{"compound": "orthorhombic Sc5Sb4Se", "space_group": "Immm", "method": "r2SCAN, for the best-conducting or the mean polarisation", "remark": "above a zero of ε1 at 0.73 eV that is too damped to count", "first plasmon energy Ep (best-conducting or mean polarisation) [eV]": 16.12}
{"compound": "orthorhombic Zr2Ni2Cu", "space_group": "Immm", "method": "r2SCAN, for the best-conducting or the mean polarisation", "remark": "above a zero of ε1 at 2.04 eV that is too damped to count", "first plasmon energy Ep (best-conducting or mean polarisation) [eV]": 14.96}
{"compound": "orthorhombic Y6Ga2Al", "space_group": "Pnma", "system": "wavelength: 555, thickness: 200", "method": "r2SCAN, for the best-conducting or the mean polarisation", "remark": "above a zero of ε1 at 0.16 eV that is too damped to count", "first plasmon energy Ep (best-conducting or mean polarisation) [eV]": 13.11}
{"compound": "trigonal Hf6CN2", "space_group": "P-31m", "method": "r2SCAN, for the best-conducting or the mean polarisation", "remark": "above a zero of ε1 at 1.78 eV that is too damped to count", "first plasmon energy Ep (best-conducting or mean polarisation) [eV]": 19.37}
{"compound": "trigonal Co2Al", "space_group": "P-3m1", "method": "r2SCAN, for the best-conducting or the mean polarisation", "remark": "above a zero of ε1 at 1.01 eV that is too damped to count", "first plasmon energy Ep (best-conducting or mean polarisation) [eV]": 18.00}
{"compound": "rhombohedral Ca2Pd3Ge", "space_group": "R-3m", "system": "wavelength: 1240, thickness: 10", "method": "r2SCAN, for the best-conducting or the mean polarisation", "remark": "above a zero of ε1 at 0.75 eV that is too damped to count", "first plasmon energy Ep (best-conducting or mean polarisation) [eV]": 10.63}
{"compound": "tetragonal SrLa8Co4", "space_group": "I4/m", "method": "r2SCAN, for the best-conducting or the mean polarisation", "first plasmon energy Ep (best-conducting or mean polarisation) [eV]": 9.54}
{"compound": "ZrCoH3", "space_group": "Cmcm", "system": "wavelength: 633, thickness: 10", "method": "r2SCAN, for the best-conducting or the mean polarisation", "remark": "above a zero of ε1 at 0.38 eV that is too damped to count", "first plasmon energy Ep (best-conducting or mean polarisation) [eV]": 19.35}
{"compound": "rhombohedral SnAsTe3", "space_group": "R3m", "system": "wavelength: 633, thickness: 10", "method": "r2SCAN, for the best-conducting or the mean polarisation", "remark": "above a zero of ε1 at 0.45 eV that is too damped to count", "first plasmon energy Ep (best-conducting or mean polarisation) [eV]": 16.62}
{"compound": "rhombohedral Fe4Ir", "space_group": "R-3m", "method": "r2SCAN+rVV10, for the best-conducting or the mean polarisation", "remark": "above a zero of ε1 at 2.70 eV that is too damped to count", "first plasmon energy Ep (best-conducting or mean polarisation) [eV]": 15.96}
{"compound": "Sr2Rh12Sn7", "space_group": "P-6", "system": "wavelength: 633, thickness: 10", "method": "PBEsol, for the best-conducting or the mean polarisation", "remark": "above a zero of ε1 at 0.79 eV that is too damped to count", "first plasmon energy Ep (best-conducting or mean polarisation) [eV]": 13.31}
{"compound": "NbWB", "space_group": "Cmcm", "system": "wavelength: 555, thickness: 200", "method": "PBEsol, for the best-conducting or the mean polarisation", "remark": "above a zero of ε1 at 1.12 eV that is too damped to count", "first plasmon energy Ep (best-conducting or mean polarisation) [eV]": 23.35}
{"compound": "orthorhombic Tb6Ni2Hg", "space_group": "Immm", "method": "r2SCAN, for the best-conducting or the mean polarisation", "remark": "above a zero of ε1 at 0.39 eV that is too damped to count", "first plasmon energy Ep (best-conducting or mean polarisation) [eV]": 12.97}
{"compound": "rhombohedral Sc3SbTe2", "space_group": "R-3m", "method": "r2SCAN+rVV10, for the best-conducting or the mean polarisation", "remark": "above a zero of ε1 at 1.25 eV that is too damped to count", "first plasmon energy Ep (best-conducting or mean polarisation) [eV]": 16.36}
{"compound": "CuZr4S8", "space_group": "F-43m", "method": "r2SCAN, for the best-conducting or the mean polarisation", "first plasmon energy Ep (best-conducting or mean polarisation) [eV]": 0.78}
{"compound": "orthorhombic K3Tl4Te4", "space_group": "Immm", "method": "r2SCAN, for the best-conducting or the mean polarisation", "first plasmon energy Ep (best-conducting or mean polarisation) [eV]": 0.91}
{"compound": "orthorhombic Co2Si", "method": "r2SCAN+rVV10, for the best-conducting or the mean polarisation", "remark": "above a zero of ε1 at 1.27 eV that is too damped to count", "first plasmon energy Ep (best-conducting or mean polarisation) [eV]": 22.56}
{"compound": "HfTaRe2", "space_group": "Fm-3m", "method": "r2SCAN, for the best-conducting or the mean polarisation", "remark": "above a zero of ε1 at 1.58 eV that is too damped to count", "first plasmon energy Ep (best-conducting or mean polarisation) [eV]": 15.40}
{"compound": "cubic V3Fe", "space_group": "Pm-3n", "method": "r2SCAN, for the best-conducting or the mean polarisation", "remark": "above a zero of ε1 at 0.45 eV that is too damped to count", "first plasmon energy Ep (best-conducting or mean polarisation) [eV]": 11.19}
{"compound": "orthorhombic SrNi2Al5", "space_group": "Immm", "method": "r2SCAN, for the best-conducting or the mean polarisation", "remark": "above a zero of ε1 at 1.89 eV that is too damped to count", "first plasmon energy Ep (best-conducting or mean polarisation) [eV]": 14.36}
{"compound": "LaAu3In4", "space_group": "P4/mmm", "method": "r2SCAN+rVV10, for the best-conducting or the mean polarisation", "first plasmon energy Ep (best-conducting or mean polarisation) [eV]": 11.06}
{"compound": "orthorhombic HfCu", "space_group": "Cmcm", "method": "r2SCAN, for the best-conducting or the mean polarisation", "remark": "above a zero of ε1 at 4.32 eV that is too damped to count", "first plasmon energy Ep (best-conducting or mean polarisation) [eV]": 15.29}
{"compound": "tetragonal ZnSiBi2", "space_group": "P-4m2", "method": "r2SCAN+rVV10, for the best-conducting or the mean polarisation", "remark": "above a zero of ε1 at 0.32 eV that is too damped to count", "first plasmon energy Ep (best-conducting or mean polarisation) [eV]": 13.53}
{"compound": "cubic PdSe2", "method": "r2SCAN, for the best-conducting or the mean polarisation", "remark": "above a zero of ε1 at 2.00 eV that is too damped to count", "first plasmon energy Ep (best-conducting or mean polarisation) [eV]": 21.48}